Simulation summary

DFT (PBEsol) run on Ta3SnS6 in P6_3/mcm, No. 193, biaxial ε_∥ = -2%, (11-20) plane finished: strain along the (11-20) plane normal = 0.832 %
r2SCAN+D3(BJ) run on ZrBr3 in P6_3/mcm, No. 193, biaxial ε_∥ = +0.8%, (11-20) plane finished: strain along the (11-20) plane normal = -0.344 %
DFT (PBEsol) run on PbSn2SSe2 in P-3m1, -1.2% biaxial strain in the (11-20) plane finished: strain along the (11-20) plane normal = 0.934 %
DFT (PBE) run on CoNiO2 in R-3m, No. 166, biaxial ε_∥ = +2.4%, (11-20) plane finished: strain along the (11-20) plane normal = -2.649 %
DFT (PBEsol) run on SiGe in R3m, No. 160, biaxial ε_∥ = -0.5%, (11-20) plane finished: strain along the (11-20) plane normal = 0.249 %
DFT (PBEsol) run on Ti6ZnSn in P-6m2, No. 187, biaxial ε_∥ = +0.5%, (11-20) plane finished: strain along the (11-20) plane normal = -0.443 %
PBE+D3(BJ) run on HfVPtSe6 in P3m1, No. 156, biaxial ε_∥ = -1%, (11-20) plane finished: strain along the (11-20) plane normal = 0.616 %
DFT (PBEsol) run on w-BN in P63mc, +0.8% biaxial strain in the (11-20) plane finished: strain along the (11-20) plane normal = -0.165 %
DFT (r2SCAN) run on Mg2In2O5 in P6_3/mmc, No. 194, biaxial ε_∥ = +2%, (11-20) plane finished: strain along the (11-20) plane normal = -1.941 %
DFT (PBEsol) run on In2GaAlO6 in P-6m2, No. 187, biaxial ε_∥ = +1%, (11-20) plane finished: strain along the (11-20) plane normal = -0.965 %
DFT (PBEsol) run on AlGaO3 in R3c, No. 161, biaxial ε_∥ = -2%, (11-20) plane finished: strain along the (11-20) plane normal = 1.389 %
PBE+D3(BJ) run on In3Ga5Te3Se5 in P3m1, No. 156, biaxial ε_∥ = -0.8%, (11-20) plane finished: strain along the (11-20) plane normal = 0.430 %
DFT (PBEsol) run on hcp Ni in P63/mmc, -1.6% biaxial strain in the (11-20) plane finished: strain along the (11-20) plane normal = 1.632 %
DFT (r2SCAN) run on K3ClI2 in P-3m1, No. 164, biaxial ε_∥ = +2.4%, (11-20) plane finished: strain along the (11-20) plane normal = -1.831 %
DFT (PBEsol) run on GaAl4As5 in R3m, No. 160, biaxial ε_∥ = -0.5%, (11-20) plane finished: strain along the (11-20) plane normal = 0.320 %
DFT (PBEsol) run on alpha-quartz SiO2 in P3_221, No. 154, biaxial ε_∥ = +0.75%, (11-20) plane finished: strain along the (11-20) plane normal = -0.146 %
DFT (PBE) run on Hf2Mo2C3 in R3m, No. 160, biaxial ε_∥ = +3%, (11-20) plane finished: strain along the (11-20) plane normal = -1.944 %
DFT (PBEsol) run on LiNbO3-type LiTaO3, biaxial ε_∥ = +1.2%, (11-20) plane finished: strain along the (11-20) plane normal = -0.704 %
DFT (PBEsol) run on 2H delafossite CuInO2, biaxial ε_∥ = -1.6%, (11-20) plane finished: strain along the (11-20) plane normal = 1.777 %
DFT (PBE) run on YCd2 in P6/mmm, No. 191, biaxial ε_∥ = +1.5%, (11-20) plane finished: strain along the (11-20) plane normal = -0.817 %
DFT (PBEsol) run on Fe2CoNi in P-6m2, No. 187, biaxial ε_∥ = +1%, (11-20) plane finished: strain along the (11-20) plane normal = -0.845 %
rVV10 run on Pt2Si3C3Sn2 in P3m1, No. 156, biaxial ε_∥ = +2.4%, (11-20) plane finished: strain along the (11-20) plane normal = -2.211 %
DFT (PBE) run on NbSiC2 in P3m1, No. 156, biaxial ε_∥ = +1.2%, (11-20) plane finished: strain along the (11-20) plane normal = -0.744 %
DFT (PBEsol) run on BaMoS3 in P6_3/mmc, No. 194, biaxial ε_∥ = -0.8%, (11-20) plane finished: strain along the (11-20) plane normal = 0.606 %
DFT (PBE) run on Ta2W3MoN6 in P3m1, +3% biaxial strain in the (11-20) plane finished: strain along the (11-20) plane normal = -3.525 %
DFT (r2SCAN) run on Nb4AlC3 MAX phase, biaxial ε_∥ = -1.5%, (11-20) plane finished: strain along the (11-20) plane normal = 0.946 %
DFT (PBE) run on NbZr2O6 in P-3m1, +0.5% biaxial strain in the (11-20) plane finished: strain along the (11-20) plane normal = -0.527 %
DFT (PBE) run on GeSi2C3 in P6_3mc, No. 186, biaxial ε_∥ = -0.8%, (11-20) plane finished: strain along the (11-20) plane normal = 0.282 %
DFT (PBE) run on TaNbC in P-3m1, No. 164, biaxial ε_∥ = -0.75%, (11-20) plane finished: strain along the (11-20) plane normal = 0.568 %
DFT (PBE) run on PdCo5 in P-6m2, +1.2% biaxial strain in the (11-20) plane finished: strain along the (11-20) plane normal = -0.941 %
DFT (r2SCAN) run on ZrWC in P3m1, No. 156, biaxial ε_∥ = -1.5%, (11-20) plane finished: strain along the (11-20) plane normal = 1.136 %
DFT (r2SCAN) run on HfWN in P31m, No. 157, biaxial ε_∥ = +0.8%, (11-20) plane finished: strain along the (11-20) plane normal = -0.588 %